Mo₃IrRhAl₃ [P3m1, No. 156]; sX-LDA; theoretical energy gap: 0.0 eV
Pb₃CdSnS₅ [R3m, No. 160], +1% uniaxial strain along [0001], other dimensions held; RS-DDH; theoretical energy gap: 0.7 eV